Simulation summary

r2SCAN+U+rVV10 run on CsMgVBr₆ [C2] finished: average partial charge on cesium by Bader partitioning = 0.88 e, average partial charge on magnesium by Bader partitioning = 1.71 e, average partial charge on vanadium by Bader partitioning = 1.65 e, average partial charge on bromine by Bader partitioning = -0.71 e
r2SCAN meta-GGA run on Ba₂SrZn₆ [P6/mmm] finished: average partial charge on barium by Bader partitioning = 1.16 e, average partial charge on strontium by Bader partitioning = 1.35 e, average partial charge on zinc by Bader partitioning = -0.61 e
r2SCAN meta-GGA run on Ag₇MgF₁₂ [R-3] finished: average partial charge on silver by Bader partitioning = 0.99 e, average partial charge on magnesium by Bader partitioning = 1.78 e, average partial charge on fluorine by Bader partitioning = -0.73 e
r2SCAN meta-GGA run on Y₂AlGe₆ [C2/m] finished: average partial charge on yttrium by Bader partitioning = 1.64 e, average partial charge on aluminum by Bader partitioning = 1.73 e, average partial charge on germanium by Bader partitioning = -0.83 e
r2SCAN meta-GGA run on GdZnTl [P6₃/mmc] finished: average partial charge on gadolinium by Bader partitioning = 1.42 e, average partial charge on zinc by Bader partitioning = -0.31 e, average partial charge on thallium by Bader partitioning = -1.11 e
r2SCAN+rVV10 run on In₄I₄Br [C2/m] finished: average partial charge on indium by Bader partitioning = 0.71 e, average partial charge on iodine by Bader partitioning = -0.54 e, average partial charge on bromine by Bader partitioning = -0.67 e
r2SCAN+rVV10 run on Ca₄C₃S [R3m] finished: average partial charge on calcium by Bader partitioning = 1.16 e, average partial charge on carbon by Bader partitioning = -1.02 e, average partial charge on sulfur by Bader partitioning = -1.59 e
r2SCAN meta-GGA run on Fe₅Ni₂ [I4/mmm] finished: average partial charge on iron by Bader partitioning = 0.10 e, average partial charge on nickel by Bader partitioning = -0.24 e
r2SCAN+rVV10 run on silicon(IV) selenide [Cmc2₁] finished: average partial charge on silicon by Bader partitioning = 2.17 e, average partial charge on selenium by Bader partitioning = -1.08 e
r2SCAN+rVV10 run on AgHg₂BSe₄ [I-4] finished: average partial charge on silver by Bader partitioning = 0.31 e, average partial charge on mercury by Bader partitioning = 0.43 e, average partial charge on boron by Bader partitioning = 0.85 e, average partial charge on selenium by Bader partitioning = -0.50 e
r2SCAN meta-GGA run on Ti5Ru6In [Immm] finished: average partial charge on titanium by Bader partitioning = 1.46 e, average partial charge on ruthenium by Bader partitioning = -1.27 e, average partial charge on indium by Bader partitioning = 0.35 e
r2SCAN meta-GGA run on V6SnGe [Amm2] finished: average partial charge on vanadium by Bader partitioning = 0.40 e, average partial charge on tin by Bader partitioning = -1.16 e, average partial charge on germanium by Bader partitioning = -1.27 e